First-principles data

compound	symmetry	system	theory	remark	result
electron-impact cracking of RuF(CO)₂ gas to Ru(CO)₂⁺ + F + 2e⁻	-	-	ωB97M-V//ωB97X-D3(BJ)	not checked against measurements	thermochemical threshold energy at 0 K 12.07 eV
Ru(CH₂CHCHCH₂)(CO)₃(a) → Ru(CO)₃(a) + CH₂CHCHCH₂(a) on the ruthenium (0001) surface	-	-	r2SCAN+rVV10//rev-vdW-DF2	this method puts whole depositions too far uphill	reaction energy (each species adsorbed separately) -0.14 eV
interstitial H in amorphous Ga-Zn oxide (Ga:Zn = 5:1)	-	174-atom sample no. 3	DD-PBE0	a learned potential made the glass; not checked against measurements	transition level below conduction band (+1/-1, between each charge's most stable site, counting only the hydride at -1) 0.33 eV; transition level below conduction band (+1/-1, between each charge's most stable site) 0.33 eV
3C-SiC	No. 216	F in an interstitial position, q = -1, without phonon-carrier scattering	HSE06 (partly with r2SCAN force constants) + T-matrix and Boltzmann transport	the same calculation in r2SCAN missed its lab check on dopants that give free carriers; the defect's scattering is probably a little low; may not be converged in the phonon mesh	lattice thermal conductivity at 300 K (1e17 defects/cm³) 541 W/(m K); lattice thermal conductivity at 300 K (1e18 defects/cm³) 535 W/(m K); lattice thermal conductivity at 300 K (1e19 defects/cm³) 491 W/(m K); lattice thermal conductivity at 300 K (1e20 defects/cm³) 328 W/(m K); lattice thermal conductivity at 300 K (1e21 defects/cm³) 149 W/(m K)
reaction 2 MoOF4(g) + 3/2 CH3OH(g) → Mo(s) + MoO2F2(g) + 3/2 CO(g) + 6 HF(g)	-	-	r2SCAN+rVV10//rev-vdW-DF2	this method missed its lab check, putting depositions too far uphill	electronic reaction energy 4.95 eV; reaction free energy with each gas at 1 bar (200 °C) 1.34 eV; reaction free energy with each gas at 1 bar (300 °C) 0.66 eV; reaction free energy with each gas at 1 bar (400 °C) -0.03 eV
zinc-blende SiGe	F-43m	interstitial Fe, an ordered alloy, charge +1, spin 3/2, about C3v symmetry, nucleus: Si with 4 Ge at 2.38 to 2.44 Å and 1 Fe at 2.50 Å, 2.5 Å from the atom with the most spin	HSE06	the isotropic part lacks core polarization	isotropic ²⁹Si hyperfine coupling a 5.26 MHz; axial ²⁹Si hyperfine coupling b (A∥ = a + 2b) 0.89 MHz
single F-for-O substitution in an amorphous oxide with cation composition In:Ga:Zn = 1:3:6	-	site bonds in the undoped host: Ga–O 1.83 Å, Zn–O 2.04 Å, In–O 2.13 Å, EF = E_VBM + Eg, atomic references ½F₂ and ½O₂	r2SCAN	a learned potential made the glass; not checked against measurements; one site in one model	formation energy (charge +1) -0.81 eV
a-HfO₂ (6.7 OH/nm²)	-	reaction O-H* + Ru(EtCp)(NC4H4) → O-Ru(EtCp)* + pyrrole (Ru(EtCp)(NC4H4) = (ethylcyclopentadienyl)(pyrrolyl)ruthenium), simulation cell cross-section 1.19 nm²	r2SCAN+rVV10	one patch of a glass that a learned potential made	H-N distance at the transition state (a bond that the reaction forms) 1.08 Å; Ru-O distance at the transition state (a bond that the reaction forms) 2.68 Å; O-H distance at the transition state (a bond that the reaction breaks) 1.51 Å; Ru-N distance at the transition state (a bond that the reaction breaks) 2.73 Å; Ru-C distance at the transition state (a bond that the reaction breaks, shortest of 4) 2.16 Å; Ru-C distance at the transition state (a bond that the reaction breaks, longest of 4) 2.66 Å
low-density a-InGaZnO₄ model with ρ = 5.53 g·cm⁻³	-	Zn atom (bonded to 4 O; to 5 O without the defect; 3.63 Å from the defect) at interstitial H (charge -1; as H on metal; nearest metals In at 1.7 Å, Ga at 2.9 Å, In at 2.9 Å, Ga at 3.4 Å and Ga at 3.5 Å)	HSE06 on r2SCAN geometries	such values missed their lab check; a learned potential made the glass; usually not the lowest form at this charge; includes a lasting rearrangement of the glass	quadrupole coupling C_Q of ⁶⁷Zn -17.6 MHz
C₃≡Si• centre near the nitrided SiO₂/4H-SiC interfaces on the polar faces	-	0.7 Å into the 4H-SiC from interface 1, the Si face, (0001), of 4H-SiC against nitrided SiO2, total charge 0, reaction: Si-H → bare Si + H on a nearby anion	r2SCAN + harmonic transition-state theory	one path at one site in one model; only H's modes are counted; no tunnelling; the same calculation in HSE06 missed its lab check	kinetic isotope effect on the forward rate, hydrogen over deuterium (at 125 °C) 0.8; kinetic isotope effect on the forward rate, hydrogen over deuterium (at 400 °C) 1.0; kinetic isotope effect on the reverse rate, hydrogen over deuterium (at 125 °C) 1.3; kinetic isotope effect on the reverse rate, hydrogen over deuterium (at 400 °C) 1.3
bare Co(0001)	-	HfCl4 adsorbed on a full inhibitor layer of aniline (bound by aniline → C6H6N* + ½ H2; 2.0 per nm²), less one molecule per cell,, 1.47 nm² cell	rev-vdW-DF2//r2SCAN+rVV10	not checked against measurements	molecular adsorption energy (negative if bound) -2.24 eV
the gas-phase dissociative ionization e⁻ + PF2Br → PF2 + Br⁺ + 2 e⁻	-	-	ωB97M-V//ωB97X-D3(BJ)	not checked against measurements	thermochemical threshold energy at 0 K 14.66 eV
the Σ67 (337)[1-10] symmetric tilt grain boundary in diamond-cubic Si	-	-	PBEsol	not checked against measurements; a lower structure may exist; may depend on the cell's size	work of separation 2.40 J/m²
polar orthorhombic (Pca21) HfO2 with uncompensated vacancies on 1.56% of the O sites	-	(111) film at -2% biaxial strain, Hf32O63 cell, single domain, axis 1 the long one and 3 along the polarization as counted from fluorite	r2SCAN	not checked against measurements	elastic constant C11 442 GPa; elastic constant C22 428 GPa; elastic constant C33 403 GPa; elastic constant C23 143 GPa; elastic constant C13 137 GPa; elastic constant C12 182 GPa
Sb_4 supported on single-layer h-BN	-	no chemical reaction with the support	PBEsol	the same calculation in r2SCAN+rVV10 missed its lab check	energy of the heaped or upright form less the flat-lying form -1.98 eV
Cu_Si at the CoSi₂(111)/β-Si₃N₄(0001) coincidence interface (Si-terminated CoSi₂)	-	solute at the most compressed of the Si sites, 0.49 nm² of interface per solute, matching 4:1 surface unit cells, rotated 0°, Si₃N₄ at -1.2% and -1.2% strain	r2SCAN	not checked against measurements; an idealized interface, with no sites tried inside the Si3N4	segregation energy from a substitutional site in bulk CoSi2 (negative if bound) 0.04 eV
non-crystalline In–Ga–Zn oxide with [In]:[Ga]:[Zn] = 3:1:2	-	Ga atom (bonded to 4 O; 3.08 Å from the defect) at interstitial H (charge +1; as a hydroxyl; nearest metals In at 2.6 Å, In at 2.7 Å, Ga at 2.9 Å, In at 3.0 Å and Ga at 3.1 Å)	r2SCAN	such values missed their lab check; a learned potential made the glass	quadrupole coupling C_Q of ⁷¹Ga -19.8 MHz; field-gradient asymmetry η 0.23
HfIr₃	No. 221	-	r2SCAN	not checked against measurements	share of the Fermi surface area (open sheets) 39 %; share of the Fermi surface area (closed hole pockets) 46 %; share of the Fermi surface area (closed electron pockets) 14 %
gas-phase dissociation Si(allyl)H3 → Si(allyl)H2 + H	-	-	ωB97M-V//ωB97X-D3(BJ)	not checked against measurements	bond dissociation energy at 0 K 3.92 eV
an antiparallel bilayer of PtS2 sliding from AbC AcB to AbC BaC stacking	-	under a vertical pressure of 8 GPa, sites lettered from the bottom, anions in capitals	LDA	the same calculation in r2SCAN+rVV10 missed its lab check	width of a shear domain wall (Frenkel-Kontorova model) 1.63 nm
amorphous In-Ga-Zn oxide (In:Ga:Zn = 1:1:2)	-	O atom (neighbours Ga at 1.83 Å (which has 4 O), Ga at 1.90 Å (4 O), Zn at 1.92 Å (3 O); 2.69 Å from the defect) at an O vacancy holding two H (charge +1; as two H on metals; the missing O was bonded to 1 Ga and 2 Zn; nearest metals Ga at 1.9 Å, Zn at 2.0 Å, Zn at 2.2 Å, Zn at 3.2 Å and Ga at 3.3 Å)	HSE06 on r2SCAN geometries	a learned potential made the glass; the structure isn't a minimum in HSE06; this form is never the stable one in HSE06	isotropic ¹⁷O hyperfine coupling -5.9 MHz; principal ¹⁷O hyperfine value (smallest in size) 7.5 MHz; principal ¹⁷O hyperfine value (middle in size) 7.7 MHz; principal ¹⁷O hyperfine value (largest in size) -32.9 MHz
GaN	-	Ni in an interstitial position, charge +2, spin 1, about C3v symmetry, nucleus: Ga with 4 N at 1.93 to 2.01 Å, 4.07 Å from the atom with the most spin, mean of 3 alike	PBEsol on HSE06 geometries	the isotropic part lacks core polarization	isotropic ⁶⁹Ga hyperfine coupling a 34.8 MHz; axial ⁶⁹Ga hyperfine coupling b (A∥ = a + 2b) 5.38 MHz
gaseous SiH2(OH2)	-	name: aquadihydridosilicon	ωB97M-V without VV10//ωB97X-D3(BJ)	not checked against measurements	mean static electronic polarizability 7.13 Å³
gaseous SeH(OEt)⁺	-	doublet, cation of: ethoxohydridoselenium	ωB97X-D3(BJ)	the ion is at best metastable	zero-point energy 2.144 eV